Calculated properties

DFT (r2SCAN) predicts that Ti6RhPt5 (C2/m) has an elastic constant (C44) of 85.7 GPa, an elastic constant (C55) of 108 GPa, an elastic constant (C66) of 64.7 GPa, an elastic constant (C15) of -9.7 GPa, an elastic constant (C25) of 36.7 GPa and an elastic constant (C35) of -7.4 GPa. DFT (r2SCAN) gives Cs2CrH5 (P4/mmm) a mean spins with what they induce (Cr) of 3.05 μB. DFT (r2SCAN) gives Li3Ta7O19 (P63/m) an energy of formation of -2.96 eV/atom. DFT (r2SCAN) predicts that YMg2Ni9 (R-3m) has a mean Bader charge (Y) of 1.71 e, a mean Bader charge (Mg) of 1.59 e and a mean Bader charge (Ni) of -0.54 e. DFT (r2SCAN) predicts that BaP2TeO8 (R32) has an electrons per atom (filled shells, Te 5p) of 1.6, a band centre from the valence band top (filled shells, Te 5p) of -6.39 eV, an electrons per atom (filled shells, O 2p) of 5.0 and a band centre from the valence band top (filled shells, O 2p) of -3.19 eV. DFT (r2SCAN) predicts that MgZr2In2 (P4/mbm) has a mean interband ε2 from 800 to 2500 nm of 37. r2SCAN+rVV10 predicts that CsReCl6 (R-3) has a net moment of 0.25 μB/atom. DFT (r2SCAN) gives SrGaSi (Pmmm) a states at the Fermi level of 0.33 per eV per atom. DFT (r2SCAN) gives Mg2Fe3Ge4 (Fmmm) an energy of formation of 0.00 eV/atom. r2SCAN shifted to the HSE06 gap gives La2Zr2O5Se2 (I4/mmm) a refractive index at 589 nm (across c) of 2.40 and a refractive index at 589 nm (along c) of 2.37. r2SCAN+rVV10 predicts that C18H14N4O2 (P-1) has an electron density of states mass of 1.9 m_e, an effective density of conduction states at 300 K of 6.5e+19 per cm³, a distance to the next conduction band of 0.41 eV, a hole mass of 8.8 m_e, a hole density of states mass of 9.8 m_e and an effective density of valence states at 300 K of 7.7e+20 per cm³. r2SCAN+rVV10 gives BaSb2Te4 (Cmcm) a band centre from the valence band top (filled shells, Te 5s) of -10.75 eV, an electrons per atom (filled shells, Te 5p) of 4.6 and a band centre from the valence band top (filled shells, Te 5p) of -2.15 eV.